* Ga₃PSb₂ (C222): r²SCAN+rVV10 (remark: doubtful: it includes the strain energy of another functional's geometry) energy difference ΔE with respect to the I-4m2 ordered configuration -8.720 meV per atom
* In₃PAs₂ (C222₁): PBEsol energy difference ΔE with respect to the I-4m2 ordered configuration -1.636 meV per atom
* InGa₂As₃ (C222₁): MACE-MPA-0+D3(BJ) (machine-learned potential) energy difference ΔE with respect to the I-4m2 ordered configuration -1.914 meV per atom
* HfZrTi2N4 (Cmme): LAK (remark: doubtful: it includes the strain energy of another functional's geometry) energy difference ΔE with respect to the I-4m2 ordered configuration -5.291 meV per atom
* Hf₄CN₂ (Cmme): PBE (remark: doubtful: it includes the strain energy of another functional's geometry) energy difference ΔE with respect to the I-4m2 ordered configuration 0.560 meV per atom
* Ga₃As₂Sb (C222₁): RPBE+D3 (remark: doubtful: it includes the strain energy of another functional's geometry) energy difference ΔE with respect to the I-4m2 ordered configuration -6.234 meV per atom
* PbSi₂Ge₃ (C222₁): rSCAN (remark: doubtful: it includes the strain energy of another functional's geometry) energy difference ΔE with respect to the I-4m2 ordered configuration -22.14 meV per atom
* FeNiB₂ (Imma): MACE-MPA-0 (machine-learned potential) energy difference ΔE with respect to the I-4m2 ordered configuration 17.82 meV per atom
* MgZn₂O₃ (C222₁): PBE energy difference ΔE with respect to the I-4m2 ordered configuration -1.866 meV per atom
* YSc₂InN₄ (Cccm): PBE (remark: doubtful: it includes the strain energy of another functional's geometry) energy difference ΔE with respect to the I-4m2 ordered configuration -7.593 meV per atom
* ScGeSbTe4 (Cmme): PBE energy difference ΔE with respect to the I-4m2 ordered configuration 14.69 meV per atom
* GeScBiTe₄ (Cccm): r2SCAN energy difference ΔE with respect to the I-4m2 ordered configuration -14.83 meV per atom